DFT results

CsCl-type LuPd, r2SCAN structure | PBEsol + Boltzmann transport with a constant mean free path (remark: the same calculation in r2SCAN missed its lab check) | ordinary Hall coefficient for ωcτ ≪ 1 at 295 K (RH < 0 for electrons): -0.791 ×10⁻¹⁰ m³/C
the reaction RhCl(CO)2* + AlCl2* → Rh(CO)2* + AlCl3* on Al/Rh-terminated RhAl(110) | harmonic transition-state theory on r2SCAN+rVV10//rev-vdW-DF2 (remark: the same calculation in rev-vdW-DF2 missed its lab check on barriers; close to its periodic image, so may depend on the cell's size; the saddle is only one stage's, and another may be higher; DFT didn't follow the whole path) | log10 k_fwd (s⁻¹ per site, unit coverages) at 200 °C: 12.5 | log10 k_fwd (s⁻¹ per site, unit coverages) at 300 °C: 12.4 | log10 k_fwd (s⁻¹ per site, unit coverages) at 400 °C: 12.3 | log10 kb (s⁻¹ per site, unit coverages) at 300 °C: 7.2